{"formula": "SnGe2SiO8", "sg": "P2", "xc": "SevenNet-l3i5 (machine-learned potential)", "formation enthalpy [eV per atom]": -1.76}